Computed values

gas-phase ion-pair formation e⁻ + Ir(acac)(CO) → Ir(CO)⁺ + acac⁻ + e⁻, acac: acetylacetonato by r2SCAN-D4//ωB97X-D3(BJ) (remark: not checked against measurements) => thermochemical threshold energy at 0 K 9.75 eV
formation of the WOF2⁺/O⁻ ion pair in electron collisions with free WO2F2 molecules by r2SCAN-D4//ωB97X-D3(BJ) (remark: not checked against measurements) => thermochemical threshold energy at 0 K 14.93 eV
gas-phase ion-pair formation e⁻ + ZnEt(OiPr) → Zn(OiPr)⁻ + C2H5⁺ + e⁻ by r2SCAN-D4//ωB97X-D3(BJ) (remark: not checked against measurements) => thermochemical threshold energy at 0 K 9.38 eV
dissociative electron attachment to gas-phase GeF2Cl2 yielding GeF2Cl⁻ + Cl by ωB97M-V//ωB97X-D3(BJ) (remark: not checked against measurements) => thermochemical threshold energy at 0 K 0.05 eV
gas-phase DEA reaction e⁻ + ScCl → Sc + Cl⁻ by r2SCAN-D4//ωB97X-D3(BJ) (remark: not checked against measurements; a ground state's spin is unsure) => thermochemical threshold energy at 0 K 1.38 eV
gas-phase ion-pair formation e⁻ + SiCl4(NHMe2) → SiCl4⁻ + HNMe2⁺ + e⁻ by B2GP-PLYP-D3(BJ)//ωB97X-D3(BJ) (remark: not checked against measurements) => thermochemical threshold energy at 0 K 7.72 eV
polar dissociation of an isolated CuF(NH2) molecule to CuF⁺ and NH2⁻ by electron impact by r2SCAN-D4//ωB97X-D3(BJ) (remark: not checked against measurements) => thermochemical threshold energy at 0 K 12.84 eV
the gas-phase dissociative electron attachment e⁻ + Al(vinyl) → Al + C2H3⁻ by PBE0-D3(BJ)//ωB97X-D3(BJ) (remark: not checked against measurements) => thermochemical threshold energy at 0 K 2.77 eV
gas-phase ion-pair formation e⁻ + AlMe2(nPr) → AlMe2⁺ + nPr⁻ + e⁻ by ωB97M-V//ωB97X-D3(BJ) (remark: not checked against measurements) => thermochemical threshold energy at 0 K 9.48 eV
gas-phase dissociative electron attachment e⁻ + GaMe2(dmae) → GaMe2⁻ + dmae, dmae: 2-dimethylaminoethoxo by B2GP-PLYP-D3(BJ)//ωB97X-D3(BJ) (remark: not checked against measurements) => thermochemical threshold energy at 0 K 3.99 eV
gas-phase dissociative electron attachment e⁻ + Ir(MeCp)(CO) → Ir(CO)⁻ + MeCp by PBE0-D3(BJ)//ωB97X-D3(BJ) (remark: not checked against measurements; a ground state's spin is unsure) => thermochemical threshold energy at 0 K 2.01 eV
the gas-phase dissociative ionization e⁻ + CuO2 → CuO + O⁺ + 2 e⁻ by B2GP-PLYP-D3(BJ)//ωB97X-D3(BJ) (remark: not checked against measurements; the double hybrid and the other functionals disagree; a ground state's spin is unsure) => thermochemical threshold energy at 0 K 15.34 eV
gas-phase dissociative electron attachment e⁻ + SeMe(CF3) → SeMe⁻ + CF3 by r2SCAN-D4//ωB97X-D3(BJ) (remark: not checked against measurements) => thermochemical threshold energy at 0 K 0.95 eV
the gas-phase dissociative ionization e⁻ + BCl(NH3) → BCl + NH3⁺ + 2 e⁻ by CCSD(T)//ωB97X-D3(BJ) (remark: not checked against measurements) => thermochemical threshold energy at 0 K 10.29 eV
gas-phase dissociative ionization e⁻ + Ru(allyl)Cl(CO)3 → Ru(allyl)(CO)3⁺ + Cl + 2 e⁻ by ωB97M-V//ωB97X-D3(BJ) (remark: not checked against measurements) => thermochemical threshold energy at 0 K 10.18 eV
gas-phase dissociative electron attachment e⁻ + AlMe3(NCMe) → AlMe2(NCMe)⁻ + CH3, NCMe: acetonitrile by ωB97M-V//ωB97X-D3(BJ) (remark: not checked against measurements) => thermochemical threshold energy at 0 K 2.72 eV
gas-phase dissociative electron attachment e⁻ + YHEt2 → YEt2⁻ (rearranged) + H by r2SCAN-D4//ωB97X-D3(BJ) (remark: not checked against measurements) => thermochemical threshold energy at 0 K 2.44 eV
gas-phase reaction e + CrOF2 → CrOF + F⁺ + 2e by ωB97M-V//ωB97X-D3(BJ) (remark: not checked against measurements) => thermochemical threshold energy at 0 K 22.30 eV
the gas-phase dissociative electron attachment e⁻ + n-C3F7OCH3 → n-C3F7⁻ + OCH3, parent molecule: heptafluoropropyl methyl ether by PBE0-D3(BJ)//ωB97X-D3(BJ) (remark: not checked against measurements) => thermochemical threshold energy at 0 K 2.26 eV
the gas-phase dissociative electron attachment e⁻ + MoCl2(PMe3)2 → MoCl2(PMe3)⁻ + PMe3 by PBE0-D3(BJ)//ωB97X-D3(BJ) (remark: not checked against measurements; a ground state's spin is unsure) => thermochemical threshold energy at 0 K 0.74 eV
the gas-phase dissociative electron attachment e⁻ + SnMe3(SMe) → SnMe3 + SMe⁻ by PBE0-D3(BJ)//ωB97X-D3(BJ) (remark: not checked against measurements) => thermochemical threshold energy at 0 K 1.34 eV
gas-phase dissociative ionization e⁻ + cyclohexanone → C6H9O⁺ (SMILES O=C1[CH]CCCC1) (rearranged) + H + 2 e⁻ by PBE0-D3(BJ)//ωB97X-D3(BJ) => thermochemical threshold energy at 0 K 11.17 eV
dissociative electron attachment to gas-phase SnFCl yielding SnF⁻ + Cl by PBE0-D3(BJ)//ωB97X-D3(BJ) (remark: not checked against measurements) => thermochemical threshold energy at 0 K 2.87 eV
dissociative electron ionisation of an isolated MoHF2 molecule into MoHF⁺, atomic fluorine and 2 outgoing electrons by r2SCAN-D4//ωB97X-D3(BJ) (remark: not checked against measurements) => thermochemical threshold energy at 0 K 14.07 eV